DFT results

DFT (LDA) gives a two-dimensional (2D) nanosheet of GeSb2Se4 (-2% uniaxial strain in its plane, at right angles to a shortest lattice vector) an energy relative to the unstrained cell of 2.475 meV/atom and a uniaxial stress, positive in tension of -2.085 N/m. rVV10 gives PtS2 (space group P-3m1) (+2% biaxial strain in the (0001) plane, other dimensions held) an energy relative to the unstrained cell of 11.34 meV/atom and a mean in-plane stress, positive in tension of 4.619 GPa. DFT (PBEsol) predicts that Ba2ZrTiO6 (space group Pmm2) (-0.75% biaxial strain in the (001) plane) (remark: doubtful: it includes the strain energy of another functional's geometry) has an energy relative to the unstrained cell of -3.169 meV/atom. PET-OMat-S (machine-learned potential) gives Sn3GeO8 (space group C2/m) (-3% biaxial strain in the (001) plane) an energy relative to the unstrained cell of 19.79 meV/atom and a mean in-plane stress, positive in tension of -8.640 GPa.